Crystal; Case; Functional; Remark; d_min(Hf–H) [Å]; Length of the longest hafnium–hydrogen bond [Å]; d_min(Hf–C) [Å]; Length of the longest hafnium–carbon bond [Å]; Vertical distance above the highest heavy atom of the adsorbate-free surface [Å]
dried a-SiO2 slab with a free OH coverage of 1.4 nm⁻² and strained Si exposed at the surface; Hf atom (bonded to 2 H and 12 C) of intact adsorbed HfCp2Me2, coverage = 0.69/nm2; r²SCAN+rVV10; "one small patch, and a learned potential made the glass; the surface is metastable, as it has a lower form; partly dissociated, with a bond stretched by over 18%; at best metastable, as a reacted form is lower"; 2.16; 2.31; 2.24; 2.52; 2.3